First-principles data

rutile manganese(II) fluoride [No. 136]; DFT (LDA); static k value: 9.5
Ca2AlNbO6 [P21/c]; PBE+D3; static k value: 24.4 [lab value: static permittivity = 27 (ceramic, at 7.02 GHz)]
weissbergite (thallium antimony sulfide); PBE+D3; static k value: 41.8 [lab value: static permittivity = 11.891 (300 K)]
BaTm2ZnO5 [No. 62]; r2SCAN+D3; static k value: 17.5 [lab value: static permittivity = 16.1 (at 9.9 GHz)]